Computed values

Formula; Symmetry; Case; Functional; γ_surf [J/m^2]
Mo2ReAl (111); Fm-3m, no. 225; -; DFT (r2SCAN); 2.7
Cs3HgInTeS3; P21/c; (101) surface; DFT (r2SCAN); 0.2
BiSBr; P-3m1; (0001) surface; r2SCAN+rVV10; 0.1
RbZnP; P63/mmc; (0001) surface; DFT (r2SCAN); 0.5
MnCoNiGe (331); F-43m, no. 216; -; DFT (r2SCAN); 1.9
Na2Ag2GaAl3O8 (010); P1, no. 1; -; DFT (r2SCAN); 1.3
Rb2HgCd2Te4 (010); Ibam, no. 72; -; r2SCAN+rVV10; 0.3
alpha-Mg2P2O7; P21/c; (110) surface; DFT (r2SCAN); 0.7